DFT results

cubic ordered Cd0.75Zn0.25Te [P-43m], neutral vacancy on the Te sublattice, 32-atom cell, from the pure elements by DFT (PBEsol) → formation energy 2.4 eV
rhombohedral ordered In1.5Ga0.5O3 [R3], neutral vacancy on the In sublattice (site 1 of 3), 40-atom cell, from the pure elements by DFT (PBE) → formation energy 8.1 eV